Calculations on orthorhombic SnZrV2H2 (Pmm2, No. 25) with PET-OMat-S (machine-learned potential) (remark: doubtful) yield a GH of 53.22 GPa, a Young's modulus E in the Hill approximation of 140.7 GPa, a Poisson's ratio (Hill) of 0.322, a polycrystalline longitudinal sound velocity of 5.396 km/s, a polycrystalline transverse sound velocity of 2.768 km/s and a Debye temperature from elastic constants of 397.7 K.